DFT results

hybrid DFT (HSE06) gives an Y substitutional on Hf neighboring a Sn substitutional on Hf in baddeleyite-type hafnium oxide (charge 0, spin 1/2, about C1 symmetry, nucleus: Hf with 7 O at 2.00 to 2.32 Å, 2.16 Å from the atom with the most spin) (remark: the isotropic part lacks core polarization) a ¹⁷⁷Hf A-tensor eigenvalue of smallest magnitude of -22.6 MHz, a principal component of A(¹⁷⁷Hf) with the second-largest magnitude of -25.0 MHz and a ¹⁷⁷Hf principal hyperfine coupling constant (largest in magnitude) of -26.5 MHz.